- near-interface Si dangling bond (back bonds: 2 N, 1 O) in Si2N2O on Si(001), 3.4 Å into the amorphous Si2N2O from interface 2, total charge 0, reaction: Si• + H2 → Si-H + H: r²SCAN (remark: one path at one site in one model; the released atom ends up bonded, not free; the products have a lower arrangement; only H's modes are counted; not checked against measurements) zero-point vibrational energy (ZPVE) correction to the forward barrier height, with H -0.124 eV, zero-point vibrational energy (ZPVE) correction to the forward barrier height, deuterium case -0.088 eV, ZPVE correction to the reverse reaction barrier with H -0.194 eV, ZPE correction to the reverse activation energy (D) -0.137 eV, zero-point energy contribution to ΔE of reaction, with hydrogen 0.070 eV, zero-point vibrational energy (ZPVE) correction to the energy of reaction, deuterium case 0.050 eV